Relaxed structures from a DFT study of Ga at the coincidence interface of Mo(001) with TiN(001)

They can include metastable forms and reference structures, such as a clean host or a free molecule. Learned potentials proposed many of the starting structures, and made any amorphous part.

A slab (GaMo74N36Ti36), relaxed in r2SCAN with the first 26 atoms held:
147
Lattice="6.3013 6.3013 0 -6.3013 6.3013 0 0 0 35.49" pbc="T T F"
Ti 0.128 2.231 12.841
N -2.032 6.373 12.768
Ti 2.118 4.221 12.874
Ti 0.077 6.375 12.884
Ti -2.03 8.482 12.884
Ti 2.101 8.51 12.869
Ti 0.106 10.506 12.869
Ti -2.035 4.213 12.968
N -4.114 4.291 12.956
N 0.045 4.298 12.969
N 4.235 4.281 12.975
N 2.178 6.338 12.975
Ti -4.191 6.37 12.968
Ti 4.269 6.372 12.971
N 0.043 8.448 12.971
N -4.107 8.45 12.969
N 0.029 0.049 13.082
N -2.054 2.132 13.082
Mo -3.588 4.816 15.112
Mo -0.289 4.812 15.117
Mo 2.977 5.08 15.126
Mo -3.592 8.115 15.117
Mo -0.277 8.128 15.126
Mo -0.518 1.585 15.201
Mo 3.044 7.966 15.172
Mo -0.438 11.449 15.172
N 0.052 2.156 6.526
N -2.043 4.259 6.495
N 2.16 4.264 6.509
N -4.146 6.362 6.495
N 0.057 6.362 6.498
N 4.258 6.362 6.512
N -2.044 8.463 6.498
N 2.162 8.458 6.517
N 0.053 10.567 6.517
Ti 0.056 0.059 6.684
Ti -2.044 2.161 6.684
Ti 2.158 2.159 6.675
Ti -4.143 4.263 6.677
Ti 0.055 4.263 6.675
Ti 4.256 4.261 6.678
Ti -2.044 6.361 6.652
Ti 2.158 6.361 6.679
Ti 0.055 8.46 6.673
N -2.044 6.361 8.646
N 0.056 0.061 8.691
N -2.043 2.16 8.691
Ti 0.06 2.164 8.717
N 2.158 2.157 8.674
N -4.142 4.264 8.68
Ti -2.045 4.257 8.668
N 0.053 4.263 8.674
Ti 2.15 4.254 8.69
N 4.259 4.261 8.678
Ti -4.149 6.361 8.668
Ti 0.061 6.362 8.676
N 2.158 6.363 8.679
Ti 4.259 6.363 8.691
Ti -2.043 8.465 8.676
N 0.055 8.46 8.669
Ti 2.152 8.468 8.702
Ti 0.062 10.557 8.701
Ti 0.04 0.058 10.831
Ti -2.046 2.144 10.833
N 0.057 2.162 10.809
N -2.043 4.249 10.831
Ti -4.121 4.285 10.79
Ti 0.038 4.279 10.782
N 2.155 4.259 10.807
Ti 4.254 4.294 10.809
Ti -2.057 6.348 10.799
N -4.156 6.362 10.831
N 0.064 6.363 10.81
Ti 2.19 6.358 10.807
Ti -4.126 8.443 10.782
N -2.042 8.47 10.81
Ti 0.047 8.452 10.769
N 2.158 8.463 10.813
N 0.058 10.563 10.813
N 4.263 6.367 10.853
Mo 1.238 3.348 16.612
Mo -1.917 6.493 16.564
Mo 1.22 6.501 16.613
Mo -1.911 9.63 16.61
Mo 1.228 9.64 16.624
Mo -1.913 3.367 16.651
Mo -5.044 6.498 16.652
Mo 4.379 6.489 16.805
Mo -3.489 4.926 18.234
Mo -0.346 4.932 18.23
Mo 2.794 4.908 18.233
Mo -3.482 8.07 18.231
Mo -0.351 8.064 18.228
Mo 2.788 8.08 18.247
Mo -0.332 1.781 18.258
Mo -0.335 11.203 18.251
Mo 1.229 3.348 19.792
Mo -1.922 3.356 19.8
Mo -5.065 6.496 19.798
Mo -1.922 6.5 19.768
Mo 1.22 6.495 19.794
Mo -1.925 9.641 19.784
Mo 1.227 9.647 19.806
Mo 4.379 6.497 19.853
Mo -0.351 1.773 21.394
Mo -3.498 4.92 21.381
Mo -0.35 4.922 21.381
Mo 2.799 4.918 21.385
Mo -3.498 8.071 21.385
Mo -0.354 8.07 21.375
Mo 2.799 8.072 21.385
Mo -0.351 11.22 21.39
Mo 1.222 3.356 22.943
Mo -5.081 6.5 22.947
Mo -1.928 6.498 22.946
Mo -1.931 9.649 22.945
Mo -1.927 3.347 22.95
Mo 1.223 6.507 22.974
Mo 4.371 6.499 22.972
Mo 1.222 9.648 22.978
Mo -0.374 1.772 24.534
Mo -3.501 4.906 24.53
Mo -0.367 4.927 24.531
Mo 2.804 4.923 24.529
Mo -3.483 8.071 24.535
Mo -0.356 8.077 24.517
Mo 2.793 8.078 24.518
Mo -0.359 11.206 24.531
Mo -1.949 3.35 26.119
Mo 1.22 3.354 26.072
Mo -5.082 6.482 26.07
Mo -1.935 6.514 26.136
Mo 1.218 6.511 26.134
Mo 4.371 6.514 26.14
Mo -1.915 9.649 26.117
Mo 1.218 9.631 26.18
Mo -0.372 4.839 27.613
Mo 2.8 4.829 27.613
Mo -3.54 5 27.582
Mo -0.436 8.033 27.566
Mo 2.857 8.034 27.564
Mo -0.322 11.305 27.584
Mo -0.287 1.773 27.657
Mo -3.575 8.069 27.657
Mo 1.215 3.45 28.995
Ga 1.216 6.435 28.988
Mo -5.086 6.548 28.973

A slab (GaMo74N36Ti36), relaxed in r2SCAN with the first 26 atoms held:
147
Lattice="6.3013 6.3013 0 -6.3013 6.3013 0 0 0 35.49" pbc="T T F"
Ti 0.128 2.231 12.841
N -2.032 6.373 12.768
Ti 2.118 4.221 12.874
Ti 0.077 6.375 12.884
Ti -2.03 8.482 12.884
Ti 2.101 8.51 12.869
Ti 0.106 10.506 12.869
Ti -2.035 4.213 12.968
N -4.114 4.291 12.956
N 0.045 4.298 12.969
N 4.235 4.281 12.975
N 2.178 6.338 12.975
Ti -4.191 6.37 12.968
Ti 4.269 6.372 12.971
N 0.043 8.448 12.971
N -4.107 8.45 12.969
N 0.029 0.049 13.082
N -2.054 2.132 13.082
Mo -3.588 4.816 15.112
Mo -0.289 4.812 15.117
Mo 2.977 5.08 15.126
Mo -3.592 8.115 15.117
Mo -0.277 8.128 15.126
Mo -0.518 1.585 15.201
Mo 3.044 7.966 15.172
Mo -0.438 11.449 15.172
Ga 0.054 2.159 4.582
N -2.059 4.273 6.529
N 2.174 4.278 6.544
N -4.132 6.347 6.529
N 4.242 6.346 6.544
N 0.057 6.361 6.499
N -2.044 8.462 6.499
N 2.159 8.457 6.519
N 0.052 10.564 6.519
Ti -2.083 2.154 6.619
N 0.052 2.156 6.611
Ti 0.053 4.299 6.618
Ti -6.252 6.321 6.62
Ti -4.108 8.458 6.618
Ti -4.14 4.265 6.678
Ti 4.249 4.261 6.681
Ti -2.048 6.358 6.656
Ti 2.158 6.354 6.681
Ti 0.054 8.458 6.675
Ti 0.055 2.159 8.643
N 0.056 0.057 8.672
N -2.047 2.16 8.671
N 2.158 2.157 8.658
Ti -2.039 4.25 8.677
Ti 2.143 4.246 8.697
N -4.142 4.264 8.68
N 0.053 4.262 8.657
N 4.256 4.261 8.681
Ti -4.156 6.367 8.677
N -2.046 6.359 8.65
Ti 0.058 6.364 8.681
N 2.157 6.361 8.681
Ti 4.265 6.369 8.7
Ti -2.041 8.464 8.681
N 0.057 8.462 8.669
Ti 2.153 8.466 8.706
Ti 0.061 10.558 8.706
N 0.057 2.162 10.794
N -2.044 4.248 10.832
Ti -4.12 4.285 10.79
Ti 0.037 4.272 10.8
N 2.155 4.259 10.809
Ti 4.254 4.297 10.81
Ti -2.058 6.348 10.799
N -4.157 6.362 10.832
N 0.065 6.359 10.81
Ti 2.192 6.358 10.809
Ti -4.134 8.443 10.8
N -2.047 8.471 10.81
Ti 0.045 8.45 10.76
N 2.162 8.463 10.812
N 0.058 10.566 10.811
Ti 0.037 0.068 10.857
Ti -2.036 2.141 10.858
N 4.264 6.368 10.855
Mo 1.241 3.346 16.615
Mo -1.914 6.49 16.564
Mo 1.224 6.498 16.614
Mo -1.907 9.627 16.61
Mo 1.232 9.637 16.625
Mo -1.91 3.364 16.652
Mo -5.041 6.495 16.652
Mo 4.382 6.486 16.805
Mo -3.481 4.923 18.234
Mo -0.338 4.93 18.229
Mo 2.801 4.905 18.232
Mo -3.475 8.066 18.231
Mo -0.343 8.06 18.227
Mo 2.794 8.077 18.247
Mo -0.325 1.778 18.258
Mo -0.328 11.2 18.25
Mo 1.239 3.342 19.793
Mo -1.911 3.35 19.804
Mo -5.055 6.491 19.8
Mo -1.913 6.493 19.769
Mo 1.231 6.489 19.797
Mo -1.915 9.635 19.788
Mo 1.237 9.642 19.807
Mo 4.39 6.491 19.853
Mo -0.336 1.767 21.393
Mo -3.486 4.916 21.382
Mo -0.337 4.918 21.38
Mo 2.811 4.914 21.384
Mo -3.486 8.067 21.383
Mo -0.341 8.066 21.375
Mo 2.814 8.068 21.384
Mo -0.335 11.216 21.39
Mo 1.238 3.343 22.943
Mo -5.064 6.49 22.945
Mo -1.912 6.49 22.95
Mo -1.914 3.34 22.96
Mo 1.239 6.494 22.977
Mo 4.388 6.49 22.975
Mo -1.912 9.642 22.954
Mo 1.238 9.639 22.979
Mo -0.358 1.767 24.528
Mo -3.484 4.901 24.528
Mo -0.341 4.933 24.527
Mo 2.814 4.929 24.525
Mo -3.464 8.065 24.528
Mo -0.328 8.065 24.511
Mo 2.802 8.067 24.512
Mo -0.34 11.201 24.527
Mo -1.934 3.331 26.143
Mo 1.239 3.351 26.066
Mo -5.063 6.479 26.065
Mo -1.893 6.5 26.139
Mo 4.366 6.5 26.144
Mo -1.89 9.631 26.137
Mo 1.237 6.508 26.176
Mo 1.238 9.624 26.178
Mo -0.467 8.065 27.526
Mo 2.93 8.066 27.524
Mo -0.247 1.769 27.649
Mo -0.27 4.826 27.593
Mo 2.743 4.813 27.594
Mo -3.554 5.01 27.595
Mo -3.573 8.065 27.648
Mo -0.268 11.314 27.596
Mo 1.236 3.357 28.992
Mo -5.062 6.476 28.99
